Simulation summary

HSE run on In2AlGaTe2Se2 (space group P1) finished: enthalpy of mixing ΔH_mix from the Cm end members In2AlGaSe4 and In2AlGaTe4 = 5.533 meV per atom